Calculated properties

Calculations on ZnMgNaBO3Br2 (R3) with SevenNet-l3i5 (machine-learned potential) yield a volume of 22 Å³ per atom.

Calculations on Mg4RbP2As (P4/mmm) with AM05 yield an energy of formation of -0.6 eV per atom.

With optB86b-vdW, we obtain for Pt10RhIr (I4/mmm) ((001) biaxial strain, ε_∥ = +3%, ε_⊥ = 0) a density of states within about 0.4 eV of the Fermi level of 1.609 states/eV per atom.

With r2SCAN, we obtain for Zn4MgO5 (I4/mmm) (biaxially strained by -0.75% in the (100) plane) a mean lattice thermal conductivity at 300 K of 11.34 W/(m K), a lattice thermal conductivity across the c axis at 300 K of 12.04 W/(m K) and a mean lattice thermal conductivity at 300 K with a single isotope of each element of 11.48 W/(m K).

Calculations on AlZn2NaTe4 (I-42m) with HSE06 yield a bulk modulus of 38 GPa.

With PET-OMAD-S (machine-learned potential), we obtain for MoTa4 (C2/m) a bulk modulus of 189 GPa.

With HSE06, we obtain for ZrTiSr2O6 (C2/m) a density of 5.320 g/cm³, a mean distance to the nearest neighbour of 2.087 Å, a lattice constant a of 9.776 Å, a lattice constant b of 5.657 Å, a lattice constant c of 5.680 Å and a β of the conventional cell of 125.4 °.

With MS0, we obtain for AuPd5Ta4 (Cmmm) a density of states within about 0.2 eV of the Fermi level of 0.575 states/eV per atom.

With vdW-DF-C09, we obtain for Sn4Cd3ZnSc4 (Imm2) (remark: doubtful: it includes the strain energy of another functional's geometry) an energy of mixing from ScZnSn and ScCdSn in the P63/mmc structure of 6.786 meV/atom.

Calculations on Ni2Te (Cmcm) with r2SCAN+rVV10 (remark: without LO-TO splitting) yield a top optical phonon of 278 cm⁻¹.

Calculations on VSnS2Se2 (P-3m1) (-1% biaxial strain in the (0001) plane) with PBEsol+DMFT yield a largest lasting moment of a d shell in the paramagnet of 0.882 μB, a largest instantaneous moment of a d shell of 1.977 μB and a mass enhancement of the quasiparticles of 1.859.

With PET-OMAD-S (machine-learned potential), we obtain for Cu4Cd4As3P (I4mm) (remark: without LO-TO splitting) a top optical phonon of 284 cm⁻¹.

Calculations on ZnPt2In (Pmm2) with r2SCAN yield a density of states within about 0.2 eV of the Fermi level of 0.253 states/eV per atom and a mean Fermi velocity of 11.40 10⁵ m/s.

Calculations on AuKSe2 (P4/mbm) with PBEsol (remark: doubtful) yield a static permittivity of 11.

With r2SCAN, we obtain for CaSrO4 (C2) a volume of 14 Å³ per atom.

With HISS+SOC, we obtain for SnCd2SiP4 (I-4) (biaxially strained by +2.4% in the (110) plane) a computed band gap of 2.0 eV.

Calculations on PbCaAg2Cl6 (R3) with r2SCAN (remark: doubtful) yield a hole mass (harmonic mean over directions) of 1.526 m_e.

Calculations on NbNaK2O4 (I-4) with PBEsol yield a lowest optical phonon at the zone centre (negative if imaginary) of 84.75 cm⁻¹, a mean electronic relative permittivity of 2.655, a long-wavelength refractive index (mean over directions) of 1.629 and a birefringence (extraordinary less ordinary index) of -0.016.

Calculations on VNb3O10 (Pm) with r2SCAN+D3(BJ)-ATM yield a volume of 12 Å³ per atom.

Calculations on Al2NiMo (Fm-3m) (biaxially strained by +3% in the (001) plane) with EAM (force field) (remark: without LO-TO splitting) yield a top optical phonon of 270 cm⁻¹.

With PET-OMAD-S (machine-learned potential), we obtain for Al3InN3As (P3m1) an energy of formation of -0.6 eV per atom.

With PET-OMAD-S (machine-learned potential), we obtain for Pt2NaKRb2C4 (Cm) an energy of formation of 0.0 eV per atom.

Calculations on La4Se3S (Pm-3m) with LDA yield a volume of 26 Å³ per atom.

With evGW0@r2SCAN, we obtain for boron nitride (Fmm2) (under an applied pressure of 0.5 GPa) a computed band gap of 5.1 eV. Experiment gives BN (phase not stated) at ambient pressure a band gap of 6.4 eV (300 K, indirect).